Calculated properties

formula & symmetry & case & theory & remark & computed band gap [eV] & experiment \\
\hline
HfZrTiAlN & Amm2, no. 38 & 1/1 superlattice & DFT (r2SCAN) & - & 0.00 & - \\
BaSb2 & P21/m, no. 11 & - & hybrid DFT (HSE06) & - & 0.00 & - \\
Mn2Fe4SnSi & P4/mmm, no. 123 & 1/1 superlattice & DFT-PBEsol & - & 0.00 & - \\
V2Rh & C2/m, no. 12 & - & HISS & - & 0.00 & - \\
Mg2RuCu & P4/mmm, no. 123 & - & hybrid DFT (HSE06) & - & 0.00 & - \\
Ag3Au3Sn2 & Pmn21, no. 31 & 2/2 superlattice & v2-sregTM & - & 0.00 & - \\
Nb3Rh & Pm-3n, no. 223 & - & hybrid DFT (HSE06) & - & 0.00 & band gap 0 eV (A15, a metal, no gap) \\
Ru2P2SeS & Pc, no. 7 & 2/2 superlattice & mBJ & - & 0.64 & - \\
AgAlGaS3Br & Pm, no. 6 & 2/2 superlattice & MS2 & - & 1.94 & - \\
Ba2Cu2BiAs & P-6m2 & 1 + 1 superlattice & hybrid DFT (HSE06) & - & 0.00 & - \\
CdTeSe2 & C2/m & - & revTPSS & - & 0.00 & - \\
Cs2BiSbTe4 & Pm, no. 6 & 1/1 superlattice & PBEsol+D3(BJ) & - & 0.67 & - \\
CoPdGe2 & P21/c, no. 14 & 2/2 superlattice & DFT (r2SCAN) & - & 0.00 & - \\
B4SbAsP2 & Pm, no. 6 & 1/1 superlattice & DFT (r2SCAN) & - & 0.46 & - \\
ordered CaMg0.75Cd0.25 & Im-3m, no. 229 & - & DFT (r2SCAN) & - & 0.00 & - \\
NaLiTiCrSe4 & P2, no. 3 & 2/2 superlattice & LAK & - & 0.00 & - \\
CsMnBr3 & P63/mmc, no. 194 & - & DD-r²SCANH & not the ground state & 5.78 & - \\
InSb2 & P6/mmm, no. 191 & - & DFT-PBEsol & - & 0.00 & - \\
Si2Ge2N4SO & Cm, no. 8 & 2/2 superlattice & MGGAC & - & 4.56 & - \\
LaFeAl3 & Pm-3m, no. 221 & - & hybrid DFT (HSE06) & - & 0.00 & - \\
CdI2-type NiO2 & - & - & PBEsol+DMFT & - & 1.00 & - \\
CaScCuSe3 & P21/m & - & hybrid DFT (HSE06) & - & 1.32 & - \\
CrMnAsP & Pm & 1 + 1 superlattice & HSE12 & - & 0.00 & - \\
Cr3Si-type Nb3Si & - & - & hybrid DFT (HSE06) & - & 0.00 & band gap 0 eV (A15, a metal, no gap) \\